formula, symmetry, functional, result
hexagonal Ge₃O₉RaTi, "P6̄c2, no. 188", r²SCAN, main component Vzz of the EFG tensor at Ra 32.0 ×10²¹ V/m²; radium electric field gradient (EFG) asymmetry parameter 0.00; main component Vzz of the EFG tensor at Ti -0.54 ×10²¹ V/m²; titanium electric field gradient (EFG) asymmetry parameter 0.00; Ti NQCC (absolute value) 3.22 MHz; highest-frequency Ti NQR line 0.690 MHz
La4In3, R-3, r²SCAN, dNN(La–La) 3.18 Å; NN La–In separation 3.29 Å
rhombohedral CrCsI₈Zn₂, "R3̄, no. 148", r²SCAN+U+rVV10, saturation magnetic polarisation Js 0.079 T
Ba2TbInSe5, Cmc21, r²SCAN+rVV10, stiffness coefficient c11 89.9 GPa; stiffness coefficient c12 23.6 GPa; stiffness coefficient c13 32.5 GPa; stiffness coefficient c22 54.8 GPa; stiffness coefficient c23 28.1 GPa; stiffness coefficient c33 61.3 GPa
orthorhombic Ba₂CuO₃, "Immm, no. 71", r²SCAN shifted to the HSE06 gap, refractive index at 589 nm for light polarized along a 1.96; index of refraction for b-polarized light (589 nm) 3.17; index of refraction for c-polarized light (589 nm) 2.12
orthorhombic Al₈Ir₂Ti, "Immm, no. 71", r²SCAN, stiffness coefficient c44 96.8 GPa; stiffness coefficient c55 120 GPa; stiffness coefficient c66 102 GPa
triclinic C₃H₁₀Cu₂N₁₄, "P1̄, no. 2", r²SCAN+rVV10 shifted to the HSE06 gap, calculated absorption edge offset above Eg 0.06 eV; photon energy hν at the 10 per micron onset of direct absorption 3.03 eV; 589 nm absorption coefficient due to k-conserving transitions 0.00 per μm; limiting efficiency of a 0.5-micrometre-thick solar cell based on the direct absorption spectrum 7.6 %
orthorhombic Ga₅U₃, "Cmcm, no. 63", r²SCAN, dNN(Ga–Ga) 2.65 Å; NN U–Ga separation 2.98 Å
monoclinic La₆S₅Sb, "C2/m, no. 12", r²SCAN+rVV10, mean Bader basin volume V_Bader of La 23.0 Å^3; mean Bader basin volume V_Bader of Sb 39.9 Å^3; mean Bader basin volume V_Bader of S 28.7 Å^3
rhombohedral O₈PbSr₂V₂, "R3m, no. 160", r²SCAN, main component Vzz of the EFG tensor at Pb -20.4 ×10²¹ V/m²; lead electric field gradient (EFG) asymmetry parameter 0.00
Na2MgCl4, Pbam, r²SCAN, Mg NQCC (absolute value) 3.92 MHz; highest-frequency Mg NQR line 1.12 MHz
tetragonal Ca₂GaGe₄Ir₃, "P4̄m2, no. 115", r²SCAN, Ga NQCC (absolute value) 7.84 MHz; highest-frequency Ga NQR line 3.92 MHz
orthorhombic AlGa₂GeSr, "Imm2, no. 44", r²SCAN, occupation n_4s per Ga atom 1.1; band center ε_4s − EF of occupied Ga states -6.84 eV; occupation n_4p per Ga atom 2.3; band center ε_4p − EF of occupied Ga states -3.82 eV; occupation n_3p per Al atom 2.0; band center ε_3p − EF of occupied Al states -4.28 eV
trigonal OSc₂, "P3̄m1, no. 164", r²SCAN, net magnetic moment μ 0.00 μB per atom
rhombohedral C₄CaO₁₂Zn₃, "R32, no. 155", r²SCAN, K0 122 GPa
rhombohedral Ga₂PdSr, "R3̄m, no. 166", r²SCAN, cell volume per atom 22.6 Å^3/atom